Simulation summary

1. RaAg2SiSe4 (001) (I222), 12.5 Å thin film: GGA-PBEsol electron affinity (EA) 3.82 eV
2. SnSi4C5 (Cm), B-for-C substitution (site 2 of 5), 1 out of 15: r²SCAN lattice parameter along the a axis 10.57 Å, unit cell dimension b 3.171 Å, c lattice constant 7.832 Å, average bond length at the dopant site (4 nearest neighbors) 2.008 Å, lattice volume change on a per-atom basis 1.369 %
3. In4S3Se3 (C2), (100) surface, 4.9 Å film: HSE calculated minimum direct energy gap 1.603 eV
4. Mg2AgAlS4 (I-42m), Fe-for-Mg substitution, 1 out of 16: r²SCAN M_tot per cell 4 Bohr magnetons, largest single-site spin moment (m_max) 3.429 Bohr magnetons
5. ZrGaSe (100) (P4/nmm), 7.3 Å thin film: r²SCAN calculated band-gap energy 0.00 eV
6. Sn3Ge3Si (Cm): GGA-PBEsol electronic density of states near the Fermi level (within about 0.4 eV) 0.082 states/eV per atom
7. MoAl, (100) thin film, roughly 8 Å in thickness, outermost Al sites occupied by Pt: GGA-PBEsol electronic density of states near the Fermi level (within about 0.2 eV) 0.555 states/eV per atom
8. Cs2Cd2SPo2 (C2/m): PET-MAD-S 1.6 (machine-learned potential) formation enthalpy -0.92 eV per atom
9. YInBi2, (110) thin film, thickness: approx. 9 Å: r²SCAN calculated band-gap energy 0.00 eV
10. Hf2Ti2SnS10, As substituting for S (next to 1 Sn and 2 Ti) in a sheet, 1 in 30: r2SCAN+rVV10 (remark: doubtful) work function φ 6.33 eV
11. YSc2Zn (P4/mmm), neutral interstitial B atom, cell size N_atoms = 32: r²SCAN electronic density of states near the Fermi level (within about 0.4 eV) 1.121 states/eV per atom
12. Zn2PAt (I-42d), (110) surface, 6.3 Å film: mBEEF IP 6.37 eV
13. Zn2BiVO6 (P-1), Ge-for-Bi substitution, 1 out of 4: vdW-DF-cx (remark: doubtful: it includes the strain energy of another functional's geometry) substitution energy 1.00 eV
14. Pd5Ni (110) (P4/mmm), 3.8 Å thin film: HSE magnetic moment per atom 0.51 μB per atom
15. TiIrP (Pnma), neutral Ti-on-Ir antisite, 24-atom cell: GGA-PBEsol electronic density of states near the Fermi level (within about 0.4 eV) 0.530 states/eV per atom
16. FeRhNi2 (I4/mmm), neutral Rh vacancy defect, vs. pure elements, 36 atoms/cell: r2SCAN+rVV10 (remark: doubtful: it includes the strain energy of another functional's geometry) ΔEf 2.09 eV